With detailed balance with unit sticking on r2SCAN+rVV10//rev-vdW-DF2, we obtain for CH3C(CH2)CH3 adsorbed on Mo(110) (remark: the same calculation in rev-vdW-DF2 missed its lab check on binding energies) a log10(k_des/s⁻¹) at 200 °C of -1.8, a log10(k_des/s⁻¹) at 300 °C of 1.6 and a log10(k_des/s⁻¹) at 400 °C of 3.9.